Calculated properties

DFT (PBEsol) run on IrCu3Al6, (11-20) film, about 8 Å thick, with Co for the outermost Al finished: work function Φ = 4.64 eV
PBEsol+DMFT run on tetragonal Co₄Pt [I4/m], (110)-oriented surface, film thickness 12.0 Å finished: highest long-lived on-site d-electron moment in the paramagnetic (PM) phase = 1.657 μB, largest unscreened (instantaneous) d-shell local moment = 1.906 μB, quasiparticle mass renormalisation = 3.250